Calculations on Au4Cu4In in I4/m with PBEsol yield an atomic volume of 15.2 Å³/atom.
Calculations on the (100) surface of ScAlGe in P4/nmm (7.7 Å film) with PBEsol yield an average DOS within approximately ±0.2 eV of the Fermi level of 0.668 states/eV per atom.
Calculations on the (110) surface of LaScGa2 in Fm-3m (12.5 Å film) with LDA yield a calculated bandgap of 0.00 eV.
With PBEsol, we obtain for the Y3Se2S2(001) surface in C2/m, No. 12 (13.6 Å slab) a surface energy γ of 0.51 J m⁻².